{"compound": "ordered Hf₀.₇₅Ti₀.₂₅O₂", "space_group": "#65", "method": "DFT (PBEsol)", "a [Å]": 7.008, "lattice constant b [Å]": 9.932, "c-axis length [Å]": 3.520, "theoretical density [g cm⁻³]": 9.643, "mean nearest-neighbour (NN) spacing [Å]": 2.125}
{"compound": "AlIn₂P₃", "space_group": "#119", "method": "PBE+D3(BJ)", "enthalpy of formation [eV/atom]": -0.3}
{"compound": "CoFe₂Mn", "space_group": "#187", "method": "MEAM (force field)", "G_VRH [GPa]": 52.04, "E_VRH [GPa]": 142.2, "C11 [GPa]": 249.4, "C12 [GPa]": 146.3, "C13 [GPa]": 127.6, "C33 [GPa]": 296.7}
{"compound": "cubic perovskite CrSrO₃", "space_group": "#221", "method": "optB88-vdW", "remark": "doubtful", "N(E) within ~0.4 eV of EF [states/eV per atom]": 0.523}